HSE gives SrMg2Ga2N4 in P4/m a theoretical energy band gap of 2.87 eV.